r²SCAN+rVV10 predicts that a parallel bilayer of WSe2 with its upper layer shifted 1/6 of the cell's long diagonal from AbA AbA stacking (under a vertical pressure of 1 GPa, sites lettered from the bottom, anions in capitals, AbA BcB is at 1/3) (remark: not checked against measurements) has an energy (enthalpy) relative to AbA BcB stacking of 62.91 meV per unit cell, an interlayer spacing between the facing atomic planes of 3.478 Å and an electrostatic potential step (vacuum above minus below) of -11.1 mV.
optB86b-vdW gives a parallel bilayer of trigonal prismatic MoSe2 with metal over metal and anion over anion (under a vertical pressure of 8 GPa, sites lettered from the bottom, anions in capitals) (remark: not checked against measurements; sensitive to the choice of valence shells) an energy (enthalpy) relative to AbA BcB stacking of 353.44 meV per unit cell and an interlayer spacing between the facing atomic planes of 3.242 Å.